First-principles data

[r²SCAN] Au5Zn3In in P63/mcm: enthalpy of formation = -0.1 eV atom⁻¹
[r²SCAN+rVV10] LaCuSnSe3 in P21/m: hole mass 15° off [101̄] = 0.74 m_e, m*h,b = 0.89 m_e, hole mass 14° off [101] = 0.99 m_e
[r²SCAN+U] calcium nickel palladium oxide (Ca₃Ni₃PdO₈) in R3̄m: E(VB) − E(VB−1) in the spin channel of the valence-band maximum = 0.00 eV
[r²SCAN] Sr-Mg-Ga-Sn compound Sr₂Mg₃GaSn₄ in P4̄m2: theoretical band gap = 0.0 eV
[r²SCAN] Hf2TiNi2Pd2As4 in Pm: hafnium 5d density of states at the Fermi energy per eV per hafnium atom = 0.18, titanium 3d density of states at the Fermi energy per eV per titanium atom = 0.39, nickel 3d density of states at the Fermi energy per eV per nickel atom = 0.16, palladium 4d density of states at the Fermi energy per eV per palladium atom = 0.072, arsenic 4s density of states at the Fermi energy per eV per arsenic atom = 0.005, arsenic 4p density of states at the Fermi energy per eV per arsenic atom = 0.067
[r²SCAN] ErHO₁₂P₄ in P2₁/c: K/G = 1.23, longitudinal sound velocity vL = 4.82 km s⁻¹, shear-wave speed cs = 3.01 km s⁻¹, mean acoustic wave velocity = 3.32 km s⁻¹, characteristic Debye temperature Θ = 424 K, κph,min = 1.1 W/mK
[r²SCAN+U] calcium manganese oxide (Ca₂Mn₂O₅) in Cm: V/N = 12 Å3/atom
[r²SCAN] Nd-Ni-Cd compound Nd₂Ni₂Cd in P4/mbm: neodymium 5d density of states at the Fermi energy per eV per neodymium atom = 0.81, nickel 3d density of states at the Fermi energy per eV per nickel atom = 0.40, cadmium 4d density of states at the Fermi energy per eV per cadmium atom = 0.008
[r²SCAN+rVV10] strontium calcium plutonium telluride (SrCa₂PuTe₄) in P2/m: magnitude of ms(Pu) with SOC = 5.25 μB, total spin moment (SOC included) = 5.75 μB per formula unit
[r²SCAN] Au-Zn-In compound Au₅ZnIn in Cmcm: theoretical fundamental gap including spin–orbit effects = 0.00 eV
[r²SCAN] W-Mo-Cr compound WMoCr in I4mm: L* (CIELAB colour) = 82, a* value = -1, yellowness (b*) = 0.00, chroma C* = 1
[r²SCAN] Ba-Zn-Ga-Al compound BaZnGaAl₂ in I4mm: Zn–Al nearest-neighbor distance = 2.65 Å, Zn–Ga nearest-neighbor distance = 2.69 Å, Ba–Ga nearest-neighbor distance = 3.38 Å
[r²SCAN] Nb-Cu-Al compound Nb₂CuAl₃ in P6₃/mmc: enthalpy of formation = -0.5 eV atom⁻¹
[r²SCAN] Ti-Mn-Ru compound Ti₅Mn₄Ru in P4/mmm: average Ti Bader charge = 1.16 e, average Mn Bader charge = -1.07 e, average Ru Bader charge = -1.55 e
[r²SCAN] Gd3BiSn4O14 in R-3m: number of electrons in occupied 6p states per Bi atom = 1.2, VBM-referenced center of mass of the occupied Bi 6p partial DOS = -3.50 eV, number of electrons in occupied 5s states per Sn atom = 0.7, VBM-referenced center of mass of the occupied Sn 5s partial DOS = -6.22 eV, number of electrons in occupied 5p states per Sn atom = 0.9, VBM-referenced center of mass of the occupied Sn 5p partial DOS = -3.67 eV
[r²SCAN] Pd-Pt-Al compound Pd₁₄PtAl in Amm2: magnetic polarization J = 0.20 T, spin polarisation P(EF) = -53 %